Crystal  Space group  System  Method  Remark  Calculated VBM–CBM gap [eV]
C4H9NO4Se  #7  at 3 GPa  rVV10  doubtful: the cell isn't fully relaxed  3.3
Gd3Te2F4  I4/mmm  -  HSE06  -  0.0